DFT results

Compound; Functional; Shortest distance across [Å]; Interface dipole [eV]
Pm-3m NiAl(110) on Fm-3m Rb2Te(110), fit 2; r2SCAN+rVV10; 2.66; 2.53
film of Fm-3m Au(100) on Cm AlGa3N4(010) [wurtzite (11-20)]; r2SCAN+rVV10; 2.17; 0.380